* LaNbSe4 (space group I41/a): MACE-MPA-0 (machine-learned potential) energy of formation -1.1 eV/atom
* In4ScN5 (space group I-4m2, no. 119): r²SCAN lowest optical phonon at the zone centre (negative if imaginary) 77.60 cm⁻¹, mean lattice thermal conductivity at 300 K 51.49 W/(m K), lattice thermal conductivity across the c axis at 300 K 61.55 W/(m K), mean lattice thermal conductivity at 300 K with a single isotope of each element 51.83 W/(m K)